{"compound": "Me-amd adsorbed on Si-terminated NiSi2(111) precovered with 15.6 Ni per nm²", "system": "1.15 nm² cell, Me-amd: N,N'-dimethylacetamidinate", "method": "r2SCAN+rVV10//rev-vdW-DF2", "remark": "the same calculation in rev-vdW-DF2 missed its lab check on clean surfaces", "formation energy E_f with respect to gaseous CH₄, NH₃ and H₂ [eV]": 3.46, "coverage-induced change in adsorption energy from the clean surface (positive if weaker) [eV]": -0.02}